Calculated properties

Within DFT (r2SCAN), Cu$_{3}$TaTeSe$_{2}$S (Cm) is found to have an elastic constant (C46) of 2.2 GPa.

Sc$_{6}$RhO$_{12}$ (R$\bar{3}$) was studied in DFT (r2SCAN), where its elastic constant (C15) equals 15.3 GPa.

Within DFT (r2SCAN), SrAg$_{2}$GeSe$_{2}$S$_{2}$ (C2) is found to have an elastic constant (C44) of 15.9 GPa, an elastic constant (C55) of 9.2 GPa, an elastic constant (C66) of 18.8 GPa, an elastic constant (C15) of 0.8 GPa, an elastic constant (C25) of -2.6 GPa and an elastic constant (C35) of 2.5 GPa.

Within r2SCAN+rVV10, Cu$_{2}$ZnSnTe$_{2}$Se$_{2}$ (Fmm2) is found to have an elastic constant (C44) of 33.6 GPa, an elastic constant (C55) of 33.6 GPa and an elastic constant (C66) of 14.9 GPa.

Y$_{3}$ScMg (C2/m) was studied in DFT (r2SCAN), where its elastic constant (C44) equals 25.9 GPa, its elastic constant (C55) equals 29.2 GPa, its elastic constant (C66) equals 26.6 GPa, its elastic constant (C15) equals -0.5 GPa, its elastic constant (C25) equals 0.1 GPa and its elastic constant (C35) equals 1.0 GPa.

C30H20Cu4N2O16 (P-1) was studied in r2SCAN+rVV10, where its elastic constant (C24) equals -0.8 GPa, its elastic constant (C25) equals -2.1 GPa, its elastic constant (C26) equals -6.4 GPa, its elastic constant (C34) equals -13.1 GPa, its elastic constant (C35) equals 1.4 GPa and its elastic constant (C36) equals -3.4 GPa.

Sr$_{3}$Mg$_{2}$Cu$_{4}$ (C2/m) was studied in DFT (r2SCAN), where its elastic constant (C46) equals -0.3 GPa.

Within r2SCAN+rVV10, CaY$_{4}$Sb$_{5}$ (Immm) is found to have an elastic constant (C11) of 97.7 GPa, an elastic constant (C12) of 18.7 GPa, an elastic constant (C13) of 60.6 GPa, an elastic constant (C22) of 146 GPa, an elastic constant (C23) of 18.3 GPa and an elastic constant (C33) of 97.5 GPa.